{"formula": "Y5AuSe4", "sg": "I4/m", "case": "(100) surface, 18.1 Å film", "xc": "GGA-PBEsol", "surface formation energy [J/m^2]": 1.02}